GGA-PBE gives the (010) surface of TaNbO5 (Cm) (9.6 Å film) (remark: doubtful: it includes the strain energy of another functional's geometry) a surface energy of 0.6 J/m². GGA-PBEsol gives a (100)-oriented surface of T′-La2CuO4 (7.9 Å film) a surface energy of 1.1 J/m². MACE-MPA-0 (machine-learned potential) predicts that a (100)-oriented surface of HfZrO4 (Cmmm) (10.2 Å film) has a surface energy of 1.0 J/m². WC predicts that a (001)-oriented surface of C11b MoSi2 (7.9 Å film) (remark: doubtful: it includes the strain energy of another functional's geometry) has a surface energy of 2.5 J/m². GGA-PBEsol gives a (100)-oriented surface of TaMnGe4 (C2/m) (12.2 Å film) (remark: doubtful: it includes the strain energy of another functional's geometry) a surface energy of 1.1 J/m². GGA-PBE gives the (111) surface of CeSn3 (Pm-3m) (5.4 Å film) a surface energy of 0.7 J/m². SCAN predicts that the (11-20) surface of Cd2HgSeTe2 (P3m1) (6.8 Å film) (remark: doubtful: it includes the strain energy of another functional's geometry) has a surface energy of 0.2 J/m². r²SCAN predicts that a (100)-oriented surface of LiBiSeTe (Pmn2_1) (8.9 Å film) (remark: doubtful: it includes the strain energy of another functional's geometry) has a surface energy of 0.1 J/m².